DFT results

[HSE06] α-Al2O3 in R-3c, Rh on Al's site, in its lowest form at each charge (remark: not checked against measurements): relaxation volume ΔV_rel of the 0 charge state = 5.4 Å^3, slope of the defect formation energy versus biaxial strain in the (001) plane (tensile positive) for charge state 0 = -137 meV/%, formation energy change per unit tensile strain under [100] uniaxial stress, defect charge 0 = -48 meV/%